Computed values

When Ce2Pt3Si5 (Ibam) is calculated with r2SCAN meta-GGA, the crystal density is 9.45 g/cc, the E_hull (compound itself excluded from the hull) is -28 meV per atom, the cohesive energy per atom is 5.88 eV/atom and the density of states at the Fermi energy is 0.38 per eV per atom.

We ran r2SCAN+U on CoFeO6Sr2 (P4_2/mnm) and found that its crystal density is 5.62 g/cc, its E_hull (compound itself excluded from the hull) is 33 meV per atom and its density of states at the Fermi energy is 0.17 per eV per atom.